First-principles data

## RbSnBr3 (Pm-3m)
PBE0@PBE results
calculated band gap: 1.60 eV

## TaNb3S8 (No. 187)
r²SCAN+D3(BJ) results
remark: doubtful
density of states within about 0.4 eV of the Fermi level: 0.641 states/eV per atom

## MgZnSe2 (No. 156), +2.25% uniaxial deformation along [11-20], cell otherwise fixed
PET-OMat-S+D3(BJ) (machine-learned potential) results
energy relative to the unstrained cell: 3.072 meV/atom
uniaxial stress, positive in tension: 1.762 GPa

## paraelectric LiTaO3, (0001)-plane biaxial strain: +4.5%, cell clamped out of plane
r²SCAN results
mean distance to the nearest neighbour: 2.043 Å
shortest distance from Ta to its first shell of neighbours: 2.012 Å
longest distance from Ta to its first shell of neighbours: 2.012 Å

## InGaAl3N5 (No. 160), (0001)-plane biaxial strain: +2%, cell clamped out of plane
r²SCAN results
hole mass (harmonic mean over directions): 0.703 m_e

## BiSbSe3, sheet
DFT-LDA results
calculated band gap: 0.59 eV

## InGa3Al2N6 (No. 156)
GGA-PBEsol results
mean electron mass: 0.18 electron masses

## In2SiGeO7 (No. 8), -0.8% uniaxial deformation along [001]
GGA-PBEsol results
longest distance from O to its first shell of neighbours: 1.759 Å
mean transverse strain: 0.282 %

## GaIn3N4 (No. 6), ε_biax = -1% in the (001) plane
GGA-PBE results
lattice constant a: 5.601 Å
lattice constant b: 3.449 Å
lattice constant c: 6.114 Å
density: 6.611 g/cm³
mean distance to the nearest neighbour: 2.067 Å
shortest distance from N to its first shell of neighbours: 1.960 Å

## In4GaSbAs4 (No. 107)
GGA-PBE results
density: 6.381 g/cm³
mean distance to the nearest neighbour: 2.753 Å
lattice constant a: 3.999 Å
lattice constant c: 30.93 Å
mean distance from the Sb site to its 6 nearest neighbours: 3.140 Å

## CoNbSe4 (No. 187)
rev-vdW-DF2 results
volume: 19.6 Å³ per atom

## HfTaNb2C4 (No. 12)
MACE-MPA-0 (machine-learned potential) results
bulk modulus: 329 GPa

## Zn2SnGeO6 (No. 146), (0001)-plane biaxial strain: +2.4%, cell clamped out of plane
optB88-vdW results
calculated smallest direct gap: 1.198 eV

## K2PbSnIBr5 (No. 47)
vdW-DF-C09 results
mean electron mass: 0.14 electron masses

## In2GaAlS6 (No. 146)
MACE-MPA-0 (machine-learned potential) results
elastic constant C44: 18.81 GPa
Poisson's ratio (Hill average): 0.359
longitudinal speed of sound in a polycrystal: 5.163 km/s
transverse speed of sound in a polycrystal: 2.422 km/s
elastic Debye temperature: 297.2 K

## GdOBr (No. 129), ε_biax = -3% in the (001) plane
PBE+D3(BJ) results
net moment: 2.33 μB per atom

## HgZn3Te4 (No. 8)
GGA-PBE results
volume: 32.3 Å³ per atom

## spinel CoNi2O4 (Fd-3m)
r²SCAN results
net moment: 0.71 μB per atom

## InBNP (Cm)
TPSS results
density of states within about 0.2 eV of the Fermi level: 0.174 states/eV per atom

## MgZnSn2O6 (No. 146)
rigid-ion Morse (force field) results
elastic constant C44: 47.19 GPa
Poisson's ratio (Hill average): 0.312
longitudinal speed of sound in a polycrystal: 6.159 km/s
transverse speed of sound in a polycrystal: 3.222 km/s
elastic Debye temperature: 477.6 K

## Mn3Pd (No. 25)
PET-OMat-S (machine-learned potential) results
volume: 12.3 Å³ per atom

## Sr2TiSnO6 (No. 87), +1% uniaxial deformation along [001]
GGA-PBE results
volume: 13.0 Å³ per atom

## CoTe (P63/mmc), +0.75% biaxial strain in the (0001) plane
MACE-MPA-0 (machine-learned potential) results
energy relative to the unstrained cell: 1.330 meV/atom
mean in-plane stress, positive in tension: 1.589 GPa

## WC-type TaN
optB88-vdW results
density of states within about 0.2 eV of the Fermi level: 0.035 states/eV per atom

## TaAl (No. 123)
r²SCAN results
remark: without LO-TO splitting
top optical phonon: 311 cm⁻¹

## Pb2TiSnO6 (P4/mmm)
GGA-PBE results
remark: doubtful
mean electron mass: 0.72 electron masses

## SnSi7 (No. 6), ε_biax = +1.5% in the (100) plane
PET-OMat-S (machine-learned potential) results
remark: without LO-TO splitting
top optical phonon: 478 cm⁻¹

## VSi5C6 (No. 115), at p = 2.5 GPa
GGA-PBEsol results
volume: 10.4 Å³ per atom

## Co3Al (No. 164)
EAM (force field) results
remark: not the ground state
volume: 12.2 Å³ per atom

## SnGe3Si2N8 (No. 6), ε_biax = -0.8% in the (001) plane
HSE06@PBE results
calculated band gap: 3.59 eV

## CuZnAlBi2 (No. 47)
GGA-PBE results
density of states at the Fermi level: 0.457 states/eV per atom

## α-CsSnBr3, ε_biax = +2.4% in the (111) plane
GGA-PBEsol results
calculated smallest direct gap: 0.179 eV